Q: What does r2SCAN+rVV10 give for the (11-26) facet of HfZr3O in #146?
A: The surface energy σ is 2.1 J/m^2.

Task: estimate the r2SCAN+rVV10 result for the (110) surface of Bi3SiS6 in Cmc21.
Answer: surface energy σ 0.1 J/m^2

Q: What does r²SCAN give for FeNb4S8 in #194?
A: The incompressibility is 81 GPa.

Task: estimate the derived from a search for surface states (r2SCAN) result for orthorhombic beryllium silicon nitride in #33.
Answer: bulk bandgap retention at the surface with a semilocal functional 73 %